DFT results

At the HSE06 level, a 2D form of rhombohedral cobalt selenide (CoSe) (#166) (2L) shows a DOS within ~0.2 eV of EF of 0.532 states/eV per atom.

According to WC, the (100) face of tetragonal BaAg₂Al₂ intermetallic (#129) (thickness t = 9.2 Å) has a DOS within ~0.2 eV of EF of 0.652 states/eV per atom.